DFT results

Calculations on ordered HfSe0.5Te0.25S1.25 (space group Cm) with r2SCAN+SOC yield an electron effective mass of 0.42 m_e.
With TASK, we obtain for ordered SnPbS0.5Se1.5 (space group P3m1) an electron effective mass of 0.30 m_e.
With mBJ, we obtain for BaZnGe2O6 (space group R-3) (keeping the SrZnGe2O6 lattice) an electron effective mass of 0.51 m_e.
With DFT (PBEsol), we obtain for LiS (space group P63/mmc) an electron effective mass of 0.52 m_e.